First-principles data

r2SCAN gives a neutral Cu vacancy (next to 4 Al, 4 Co and 4 Cu) in CoCu4Al2 (I4mm) (35-atom cell) (remark: doubtful: the cells may be in different spin or electronic states, so their differences needn't come from the stated change) an average DOS within approximately ±0.4 eV of the Fermi level of 0.409 states/eV per atom, a spin polarization near the Fermi level of -26.94 %, a net spin magnetic moment per cell of 9.367 μ_B and a highest spin moment of any atom of 1.920 μ_B.
r2SCAN gives PuPt₂ (Fd3̄m) an average DOS within approximately ±0.4 eV of the Fermi level of 1.573 states/eV per atom, a spin polarization near the Fermi level of 69.18 % and a highest spin moment of any atom of 5.137 μ_B.
PBEsol gives In₂Se (C2/m) a unit-cell parameter a of 11.89 Å, a cell length b of 4.344 Å and a lattice parameter c of 7.954 Å.
r2SCAN gives neutral interstitial Li (Liᵢ) in ordered Sn₀.₅Si₁.₅GeC (Fmm2) (32-atom supercell) a maximum displacement of a host atom from its unrelaxed position of 0.656 Å.
GAM gives Cl substituting for O in SrScPO (Pmc21) (1 in 8) (remark: doubtful: it includes the strain energy of another functional's geometry) a substitution energy E_sub of 3.59 eV.
MACE-MPA-0 (machine-learned potential) gives Zr₅C₂N₃ (I4/mmm) a formation energy per atom of -1.43 eV/atom.
HSE06 predicts that a substitutional Se impurity at the S site (Se_{S}) (site 4 of 8) in Ta₂NbWS₈ (P3m1) (1 out of 32) (remark: doubtful: it includes the strain energy of another functional's geometry) has a substitution energy E_sub of 0.19 eV.
LDA+U gives AgCuAl₆ (Fm3̄m) (remark: doubtful) an average DOS within approximately ±0.4 eV of the Fermi level of 0.394 states/eV per atom.
HSE06 predicts that Fe₆Co₂PdNi₃ (P2/m) has an average DOS within approximately ±0.4 eV of the Fermi level of 0.391 states/eV per atom, a spin polarization near the Fermi level of -49.40 % and a highest spin moment of any atom of 3.296 μ_B.
HSE06 predicts that the (100) surface of ScFe₄As₂ (P4₂/mnm) (10.4 Å thin film) (remark: doubtful: it includes the strain energy of another functional's geometry) has a surface energy γ of 1.22 J m⁻².
r2SCAN predicts that a substitutional B impurity at the Ni site (B_{Ni}) in Ba₃NiO₄ (R3̄c) (1 out of 4) has a net spin magnetic moment per cell of 5 μ_B and a highest spin moment of any atom of 1.284 μ_B.
PET-MAD-S 1.6 (machine-learned potential) predicts that the (001) surface of Zr₂ZnN (Cmcm) (8.8 Å thin film) has a surface energy γ of 1.77 J m⁻².
HSEsol gives the (112̄0) surface of Sc₂Te₃ (R3̄) (14.1 Å thin film) a theoretical VBM–CBM gap of 1.19 eV.
rVV10 predicts that a substitutional Hg impurity at the Tl site (Hg_{Tl}) (site 1 of 2) in AcYTl₂Se₄ (P2/m) (1 out of 8) (remark: doubtful: the moment doesn't fit the electron count, so bands are partly filled on this k-mesh) has a net spin magnetic moment per cell of 0.663 μ_B and a highest spin moment of any atom of 0.173 μ_B.
r2SCAN gives a substitutional Ni impurity at the Mn site (Ni_{Mn}) in MnB (I4₁/amd) (1 out of 16) an average DOS within approximately ±0.4 eV of the Fermi level of 0.342 states/eV per atom, a spin polarization near the Fermi level of -9.87 %, a net spin magnetic moment per cell of 32.71 μ_B and a highest spin moment of any atom of 2.387 μ_B.
r2SCAN predicts that a slab model of the (010) surface of Nb₃Mo₂Ru (slab thickness ca. 14 Å, Miller indices {110} in the underlying cubic lattice, Co substitution at the outermost Ru positions) (remark: doubtful) has a workfunction of 4.29 eV.
PBEsol gives a slab model of the (101̄0) surface of La₂Pd₆Al (thickness t ≈ 10 Å (ordered-cell indices), Ce substitution at the outermost La sites) a workfunction of 3.57 eV.
HSE06 gives neutral interstitial S (Sᵢ) in Zn₇S₆Se (Cm) (28-atom supercell) a theoretical maximum gap around the Fermi energy of 2.863 eV and a theoretical energy of the lowest unoccupied state relative to the highest occupied state of 2.863 eV.
optB86b-vdW+SOC gives the (110) surface of wolframite-type FeMoO₄ (P2/c) (3.6 Å thin film) a magnetization M of 0.67 μ_B/atom.
HSE06+D3(BJ) gives Zr2TiS4Se2 (Cm) (remark: doubtful: it includes the strain energy of another functional's geometry) a formation energy per atom of -1.61 eV/atom.
HSE06 gives the (110) surface of CoNiGe (Pmc2₁) (10.0 Å thin film) (remark: doubtful: it includes the strain energy of another functional's geometry) a surface energy γ of 0.18 J m⁻².
PBEsol predicts that the (110) surface of HfPt₂Au (P4/mmm) (4.9 Å thin film) (remark: doubtful) has a workfunction of 4.71 eV.
r2SCAN predicts that neutral Zr on the Hf site (Zr_{Hf}) in ordered Hf₀.₅Zr₀.₅In₀.₅Al₀.₅ (P4mm) (32-atom supercell) has a mean radial displacement of the defect's first coordination shell (positive outward) of 0.011 Å and a maximum displacement of a host atom from its unrelaxed position of 0.018 Å.
LDA gives neutral Co on the Sn site (Co_{Sn}) (6-fold site) in CoAg₂CuSn₄ (P2/m) (32-atom supercell) an average DOS within approximately ±0.4 eV of the Fermi level of 0.675 states/eV per atom, a net spin magnetic moment per cell of 0.000 μ_B and a highest spin moment of any atom of 0.000 μ_B.